compound; space group; functional; result
BaCu2As2; I4/mmm; r2SCAN+rVV10; "ρ 6.73 g/cc; formation energy ΔE_cp relative to the most competing phases 6 meV atom⁻¹; cohesive energy 3.95 eV/atom; DOS at E_F 0.46 per eV per atom"
BaLaGaO4; P2_12_12_1, No. 19; r2SCAN meta-GGA; "ρ 6.33 g/cc; formation energy ΔE_cp relative to the most competing phases -19 meV atom⁻¹; cohesive energy 5.87 eV/atom"
V5P3; P6_3/mcm, No. 193; r2SCAN meta-GGA; "ρ 5.81 g/cc; formation energy ΔE_cp relative to the most competing phases 63 meV atom⁻¹; cohesive energy 5.04 eV/atom; DOS at E_F 0.78 per eV per atom"
YTiP; I4/mmm, No. 139; r2SCAN meta-GGA; "ρ 4.88 g/cc; formation energy ΔE_cp relative to the most competing phases 51 meV atom⁻¹; cohesive energy 5.27 eV/atom; DOS at E_F 0.70 per eV per atom"